Simulation summary

* Ru impurity at the Σ9 (114)[11̄0] symmetric tilt grain boundary in face-centered cubic Ir, one solute atom per 1.25 nm²: RPBE (remark: the same calculation in r2SCAN missed its lab check) segregation energy from a substitutional site in bulk Ir (negative if bound) (most stable site) 0.00 eV
* gas-phase dissociative ionization e⁻ + Pt(CO)2(NCMe) → Pt(CO)2⁺ + MeCN + 2 e⁻, NCMe: acetonitrile: ωB97M-V//ωB97X-D3(BJ) (remark: not checked against measurements) thermochemical threshold energy at 0 K 9.14 eV
* the second transition state in the aqueous cleavage of the Hf-O bond of Hf(OH)3-OTi(OH)3 (a cluster model of doped or mixed HfO2) by HF2⁻, 3 further explicit waters, etchant at 1 mol/L, a path on which the metal first binds the new group; at this point: Hf-F forms: B3LYP-D4/C-PCM Hf-F distance (forming bond) 2.789 Å
* monoclinic hafnium oxide, Lu–Zr defect pair (Lu_Hf–Zr_Hf), charge +1, spin 1, about C1 symmetry, nucleus: O with 2 Hf at 2.11 to 2.27 Å and 1 Lu at 2.25 Å, with the most spin: hybrid DFT (HSE06) principal ¹⁷O hyperfine value (smallest in size) 34.4 MHz, principal ¹⁷O hyperfine value (middle in size) 37.1 MHz, principal ¹⁷O hyperfine value (largest in size) -141 MHz, core-polarization part of the isotropic ¹⁷O hyperfine coupling 51.0 MHz
* one tungsten atom adsorbed on a 1T-phase PtS₂ monolayer: r2SCAN+rVV10 (remark: this method missed its lab check on metal adatoms; one such structure, met by chance) adsorption energy from the free atom, once it has entered or rearranged the surface -6.339 eV
* AlGa₇As₈ in F4̄3m, No. 216, Gd-for-Al substitution, an ordered alloy, with the pure elements as reservoirs: r2SCAN with HSE06 band edges (remark: the guest's 4f shell is frozen; not checked against measurements) formation energy with Fermi level in mid gap 0.12 eV, most stable charge with Fermi level in mid gap 0.00 e
* non-crystalline In–Ga–Zn oxide with [In]:[Ga]:[Zn] = 3:2:1, O atom (bonded to 3 In and 1 Zn; 2.79 Å from the defect) at an O vacancy with one H 2.4 Å away (charge -1; as H on metal; the missing O was bonded to 1 In, 1 Ga and 2 Zn; the metals nearest to the vacant site are In at 1.7 Å, In at 1.9 Å, Ga at 2.5 Å, In at 2.5 Å and In at 3.4 Å): DFT (r2SCAN) (remark: such values missed their lab check; a learned potential made the glass; it may ionize in a larger cell; metals trap two of the electrons, and in HSE06 such forms are almost never as stable as charge +1) quadrupole coupling C_Q of ¹⁷O -2.08 MHz, field-gradient asymmetry η 0.78
* amorphous Si2N2O with 1.7 NH2, 3.4 OH and 3.4 NH per nm², etch step (*N)(*O)2Si(NH2) + HF(g) + HF(g) → (*N)(*O)SiF(NH2) + *OH + HF(g) (HF breaking the Si-O back bond, with a second HF as the proton's relay), at the Si that starts bonded to O at 1.63, O at 1.64, N at 1.71 and N at 1.72 Å, whose 1.63 Å bond breaks, 1.18 nm² cell: HSE06-D3(BJ)//r2SCAN+rVV10 (remark: not checked against measurements; its edge-sharing tetrahedra may be unusually reactive; one patch of a glass that a learned potential made; one site of one small amorphous model; the surface is metastable, as it has a lower form) reaction energy (from the separated reactants to the separated products) -0.29 eV, reaction energy (from the separated reactants to the adsorbed products, before desorption) -0.94 eV
* a free-standing (010) film of 6 cation layers cut from polar orthorhombic (Pca21) Hf0.5Zr0.5O2, polar axis c, Hf and Zr in alternate planes, with 1 × (O added as a peroxide) on each face per 27 Å² cell: LDA on r2SCAN+rVV10 geometries (remark: not checked against measurements; the bare film is only metastable) energy change from the bare film (per O added as a peroxide, taking up O2, negative if favorable) -0.045 eV
* amorphous In-Ga-Zn oxide (In:Ga:Zn = 2:1:3), Zn atom (bonded to 4 O; 2.77 Å from the defect) at an O vacancy holding one H (charge +1; as H on metal; the missing O was bonded to 3 In and 1 Zn; nearest metals In at 2.0 Å, In at 2.1 Å, Zn at 2.5 Å, In at 2.6 Å and Zn at 3.2 Å): LAK on r2SCAN geometries (remark: such values missed their lab check; a learned potential made the glass; the sign means little, as η is near 1) quadrupole coupling C_Q of ⁶⁷Zn 20.8 MHz
* Si(111), with one OH on each top Si atom, ordered monolayer of the aminosilane C14H16F17NSi (O-H* + R-SiMe2(NMe2) → O-SiMe2R* + HNMe2, R = 1H,1H,2H,2H-perfluorodecyl), 2.23 molecules per nm², 2 per cell: BEEF-vdW on rev-vdW-DF2 geometries (remark: not checked against measurements) reaction energy per molecule (from the uncoated surface and the gas, negative if favourable) -1.50 eV
* Zn on Al's site near the interface of amorphous Al2O3 on amorphous InGa3Zn2O8, 0.2 Å into the amorphous Al2O3 from interface 2, at a site bonded to 4 O: HISS (remark: one site in one model; involves a charge at which the stack's own anions bond to each other; the same calculation in HSE06 missed its lab check) effective correlation energy U (charge 0) -0.33 eV
* a-Ru₅₀Ti₅₀, melt-quenched: DFT-PBEsol (remark: a learned potential made the glass) typical distance from Ru to the nearest Ru 2.70 Å, typical distance from Ru to the nearest Ti 2.45 Å, typical distance from Ti to the nearest Ti 2.83 Å
* Al(C2H5)Cp adsorbed on Al/Cu-terminated θ-CuAl2(101): optB88-vdW//rev-vdW-DF2 (remark: the same calculation in rev-vdW-DF2 missed its lab check) formation energy (against Al(s), CH4(g) and H2(g)) 5.99 eV
* single Ir adatom at an A step (with a square microfacet) of Pd(111): transition-state theory on RPBE with PBEsol's prefactor (remark: the same calculation in r2SCAN+rVV10 missed its lab check on barriers; the adatom is metastable, as it's lower once it enters or rearranges the surface; functionals disagree on its spin; the slab's magnetism may be an artefact; only a scale, as the barrier is under 3 kT) rate per path of hopping on the terrace (25 °C) 2.9e+11 s⁻¹, rate per path of hopping on the terrace (100 °C) 4.3e+11 s⁻¹, rate per path of hopping on the terrace (250 °C) 6.9e+11 s⁻¹, rate per path of hopping on the terrace (400 °C) 9e+11 s⁻¹
* RuF₅* → RuF₄* + F* on Ru(0001) precovered with 11.8 Si/nm², 1.02 nm² cell: r2SCAN+rVV10//rev-vdW-DF2 (remark: the same calculation in rev-vdW-DF2 missed its lab check on clean surfaces' barriers; the layer has a lower arrangement that the search missed; an earlier saddle may be higher; a reactant or product has no intact minimum; further bonds break past the saddle; it binds differently on the clean surface) energy of the transition state less that on the clean surface, both relative to the gas -0.95 eV